First-principles data

With r2SCAN+rVV10, we obtain for Ru (0001) covered by HfW₂ (111) a work of separation of 5.97 J/m², a shortest distance across of 2.65 Å and a contact potential of -0.0843 eV. With r2SCAN+rVV10, we obtain for Ge (100) covered by TmIn₃ (100) (remark: this method failed a lab check: work of separation) a work of separation of 1.77 J/m². With r2SCAN+rVV10, we obtain for the interface between Rh (111) and VN (110) a work of separation of 4.00 J/m², a work of adhesion (at most twice the metal's surface energy) of 4.00 J/m², a contact angle of 60.1 degrees and a spacing of 1.95 Å. With r2SCAN+rVV10, we obtain for MoP₂ (111) covered by hexagonal Co (0001), coincidence cell 4 a work of separation of 3.59 J/m², a shortest distance across of 2.19 Å and a contact potential of -0.00459 eV. With r2SCAN+rVV10, we obtain for Pmmm KAuO2(001) on Fddd RuAl2(111) a work of separation of 0.258 J/m², a shortest distance across of 3.34 Å and an interface dipole of -2.29 eV. Calculations on P42/nmc Zn3P2(001) on I-4 Cu2ZnSnS4(001) with r2SCAN+rVV10 yield a work of separation of 1.27 J/m², a shortest distance across of 2.32 Å and an interface dipole of -1.65 eV. Calculations on ScRh₃ (100) covered by BaMoO₃ (100) with r2SCAN+rVV10 yield a work of separation of 3.43 J/m², a shortest distance across of 2.03 Å and a contact potential of -1.44 eV. With r2SCAN+rVV10, we obtain for Y₅Si₃ (0001) covered by Al (111) a work of separation of 1.93 J/m², a shortest distance across of 2.56 Å and a contact potential of 1.67 eV. Calculations on Zn (0001) covered by Sc₂C (0001), coincidence cell 2 with r2SCAN+rVV10 yield a work of separation of 2.28 J/m², a shortest distance across of 2.80 Å and a contact potential of -0.219 eV. Calculations on P63/mmc MoSe2(0001) on P-3m1 MgAl2C2(0001), fit 2 with r2SCAN+rVV10 yield a work of separation of 0.459 J/m², a shortest distance across of 2.94 Å and an interface dipole of 0.483 eV. Calculations on P6/mmm SrPd5(0001) on F-43m GaP(110) with r2SCAN+rVV10 (remark: this method failed a lab check: work of separation) yield a work of separation of 2.48 J/m². Calculations on Ta₃N₅ (110) covered by BiO₂ (100) with r2SCAN+rVV10 yield a work of separation of 0.787 J/m², a shortest distance across of 1.87 Å and an interface dipole of -1.60 eV. Calculations on Fm-3m Au(111) on R-3m RbLuS2(0001) with r2SCAN+rVV10 (remark: this method failed a lab check: work of separation) yield a work of separation of 0.489 J/m². Calculations on ZnGeP₂ (110) covered by TaMoN (001) with r2SCAN+rVV10 (remark: this method failed a lab check: work of separation) yield a work of separation of 1.32 J/m². Calculations on the La₂PBr₂ bilayer with r2SCAN+rVV10 yield a work of separation of 0.204 J/m², a shear stiffness of 10.1 GPa/nm and a gap between the layers' outermost nuclei of 3.05 Å. Calculations on I-42d ZnSnP2(110) on I-42d CdSnP2(110) with r2SCAN+rVV10 yield a work of separation of 1.76 J/m², a shortest distance across of 2.39 Å and an interface dipole of 0.0915 eV. Calculations on P4mm BaTiO3(110) on I-42d CuInS2(101), fit 2 with r2SCAN+rVV10 yield a work of separation of 0.880 J/m², a shortest distance across of 2.08 Å and an interface dipole of -1.32 eV. With r2SCAN+rVV10, we obtain for Pa-3 SrN2O6(110) on F-43m AlAs(110), fit 2 a work of separation of 0.517 J/m², a shortest distance across of 1.92 Å and an interface dipole of -1.31 eV. With r2SCAN+rVV10, we obtain for ZrSiO₄ (100) covered by Ag₂SiS₃ (10-1) a work of separation of 0.460 J/m², a shortest distance across of 1.70 Å and an interface dipole of 1.12 eV. With r2SCAN+rVV10, we obtain for InSe (0001) (P-6m2) covered by V₃B₂ (100) (remark: this method failed a lab check: work of separation) a work of separation of 1.78 J/m². With r2SCAN+rVV10, we obtain for AgCoO₂ (0001) covered by Pt (111) (remark: this method failed a lab check: work of separation) a work of separation of 2.63 J/m². Calculations on hexagonal MoTe₂ (0001) covered by LaSeF (0001) with r2SCAN+rVV10 yield a work of separation of 0.195 J/m², a shortest distance across of 2.98 Å and an interface dipole of 0.0204 eV. Calculations on CaHI (001) covered by YP (100) with r2SCAN+rVV10 (remark: this method failed a lab check: work of separation) yield a work of separation of 0.445 J/m². With r2SCAN+rVV10, we obtain for Fm-3m TiN(100) on I4122 CdAs2(110) (remark: this method failed a lab check: work of separation) a work of separation of 0.795 J/m².